Simulation summary

compound, space group, functional, remark, result
ordered Hf0.5Ti0.5Zn, P4/mmm, r2SCAN, -, plasma frequency ωp 2.19 eV; rms Fermi velocity ⟨v_F²⟩^(1/2) 3.57 ×10⁵ m/s; ρ0 × λ 38.2 ×10⁻¹⁶ Ω m²; lowest Drude plasma frequency 2.15 eV; largest principal value of ωp 2.22 eV; product of resistivity and electron mean free path along the most favourable axis 37.9 ×10⁻¹⁶ Ω m²
K2Au2ThTe4, C2/m, r²SCAN+rVV10, -, K-site Vzz -0.21 ×10²¹ V/m²; electric field gradient asymmetry η at the potassium nucleus 0.41; abs(CQ) for K 0.303 MHz; highest K NQR frequency 0.156 MHz; Th-site Vzz 13.5 ×10²¹ V/m²; electric field gradient asymmetry η at the thorium nucleus 0.52
Hf2GeN, P63/mmc, r2SCAN, -, plasma frequency ωp 6.06 eV; rms Fermi velocity ⟨v_F²⟩^(1/2) 8.01 ×10⁵ m/s; ρ0 × λ 11.0 ×10⁻¹⁶ Ω m²; lowest Drude plasma frequency 3.85 eV; largest principal value of ωp 6.90 eV; product of resistivity and electron mean free path along the most favourable axis 8.57 ×10⁻¹⁶ Ω m²
Pd2AuZn5, I4/mmm, r2SCAN, -, Pd-site Vzz 6.23 ×10²¹ V/m²; electric field gradient asymmetry η at the palladium nucleus 0.00; abs(CQ) for Pd 99.5 MHz; highest Pd NQR frequency 29.8 MHz
Y6TeSe5, C2/m, r²SCAN+rVV10, -, imaginary dielectric function ε2 (interband only) at 3 eV 1.7; imaginary dielectric function ε2 (interband only) at 5 eV 6.9
Ca2PtZn5, Cmcm, r2SCAN, -, Re(ε) at 633 nm -13; imaginary part of the relative permittivity at 633 nm 15
AgTeSe4, P2/c, HSE06, -, theoretical E_gap with SO coupling 0.00 eV
LaRhN, P42/mmc, r2SCAN, -, reflectance (λ = 450 nm) 38 %; reflectance (λ = 550 nm) 54 %; reflectance (λ = 633 nm) 55 %; reflectance (λ = 650 nm) 55 %
Tl2Tm2PaSe6, C2/m, r²SCAN+rVV10, -, electron effective mass along [010] 1.6 mₑ; effective electron mass at 11° to the a direction 2.2 mₑ; electron m* at 11° relative to the a–b plane normal 5.6 mₑ
ordered Mg0.125Zn0.875O, Cm, r2SCAN, -, hydrostatic pressure coefficient of the energy gap 12.7 meV/GPa; theoretical band gap volume deformation potential -1.86 eV; bulk modulus under hydrostatic loading 147 GPa
Ba3Sr2Au4, C2/m, r2SCAN, -, electron occupation of the 5p subshell per barium atom 6.0; occupied Ba 5p band center relative to the Fermi level -14.29 eV; electron occupation of the 5d subshell per gold atom 9.9; occupied Au 5d band center relative to the Fermi level -4.77 eV
EuNi5, P6/mmm, r2SCAN, -, (ρλ)_max (worst transport axis) 11.0 ×10⁻¹⁶ Ω m²; current spin polarization -27 %
Y2Sc3Se6, C2/m, r2SCAN, "metallic, and in good metals electrons carry most of the heat", K/G 1.55; longitudinal wave speed cL 5.04 km s⁻¹; transverse acoustic velocity 2.96 km s⁻¹; Debye sound velocity vD 3.28 km s⁻¹; Debye temperature θD 341 K; glass limit of κ_lat 0.74 W m-1 K-1
NaCdSe, P-1, r²SCAN+rVV10, -, energy above the hull (EAH) 62 meV per atom; cohesive energy per atom 2.55 eV per atom; volumetric mass density 4.86 g cm⁻³
CeBr2F, R3m, r²SCAN+rVV10, -, electron occupation of the 2p subshell per fluorine atom 5.4; mean energy of the filled fluorine 2p states measured from the valence band edge -6.41 eV
BaRhAs, P213, r²SCAN+rVV10, -, mean net atomic charge of Ba from Bader analysis 1.25 e; mean net atomic charge of Rh from Bader analysis -0.67 e; mean net atomic charge of As from Bader analysis -0.58 e
Fr3LuF6, I4/m, r2SCAN, -, effective mass of holes in the a–b plane 22 mₑ; mh* (∥ c) 17 mₑ
La2As4O9, P-1, r2SCAN, -, CBM effective mass 3.00 mₑ
K2Cd3Te4, Pnma, r²SCAN+rVV10, -, electron occupation of the 5p subshell per tellurium atom 5.1; mean energy of the filled tellurium 5p states measured from the valence band edge -1.54 eV
C14H18Br2N2Pd, P-1, r²SCAN+rVV10, -, bulk modulus B 12 GPa
In15Sn4Bi, P4/mmm, r2SCAN, -, dNN(In–Sn) 3.27 Å; In–In nearest-neighbor distance 3.28 Å; dNN(In–Bi) 3.36 Å
Y4FeB14, P4/mnc, r2SCAN, -, DOS at EF 0.19 per eV per atom
SrCu2(BO3)2, I-42m, r2SCAN, -, "electron density-of-states effective mass 3.3 mₑ; conduction band effective density of states Nc at room temperature 1.5e+20 cm^-3; energy distance to the next-lowest conduction band with the same spin orientation 0.36 eV; hole effective mass 5.1 mₑ; m*_DOS,h 11 mₑ; effective density of states in the valence band at room temperature 9.7e+20 cm^-3"
CrTeSe, P21/m, r²SCAN+rVV10, -, electron occupation of the 4p subshell per selenium atom 4.5; occupied Se 4p band center relative to the Fermi level -2.92 eV